According to vdW-DF2, ClI5Mn2 [#38] has a density of states within about 0.4 eV of the Fermi level of 0.651 states/eV per atom, a spin polarisation near the Fermi level of 71.12 % and a largest spin moment on one atom of 3.707 μB. According to HSEsol, intermetallic Ti5Rh3 [#229] has a density of states within about 0.4 eV of the Fermi level of 0.853 states/eV per atom. At the HSEsol level, Cd on the Al site (12-fold site) in intermetallic ZrCu4Al8 [#12] (1 of 16 replaced) shows a density of states within about 0.4 eV of the Fermi level of 0.264 states/eV per atom. According to DFT (LDA), Cd on the Ti site in NiAs-type SeTi (1 of 18 replaced) has a density of states within about 0.4 eV of the Fermi level of 0.802 states/eV per atom.